We ran DFT (r2SCAN) on As-site Sb (SbAs) (site 2 of 3) in Al2As6Ga5P (I-4m2) (1/12 substitution) and found that its computed widest gap near the Fermi level is 1.187 eV and its computed gap between filled and empty levels is 1.187 eV.

When Al-site Pb (PbAl) (site 1 of 2) in AlHLiO5P (P-1) (1/4 substitution) is calculated with GW (G0W0@r2SCAN), the computed widest gap near the Fermi level is 3.857 eV and the computed gap between filled and empty levels is 2.231 eV.